First-principles data

PBEsol gives NbZnNO in P4/nmm a mean atomic volume of 11 A^3/atom. DD-RSH-CAM gives C4H4N8 in P21/c a calculated smallest direct gap of 4.788 eV. LDA predicts that SnGeS4 in P-42c (on the lattice of SnGeSe4) has an electron effective mass m* of 0.27 m_e. r²SCAN+D3(BJ) gives CN2OSe2 in P212121 a calculated band gap of 1.3 eV.